First-principles data

Calculations on the neutral point defect Ru_Bi in Sc6RuBi2 in P-62m, no. 189 (supercell of 27 atoms) with DFT (r2SCAN) yield an electronic density of states near the Fermi level (within about 0.4 eV) of 0.895 states/eV per atom.
Calculations on ordered In0.8Al0.2N (010) in Cm, no. 8 (3.4 Å thick) with HISS (remark: doubtful: the cells may differ in a second way, such as a distortion that only some of them made, so their differences needn't come from the stated change) yield an IP of 6.01 eV.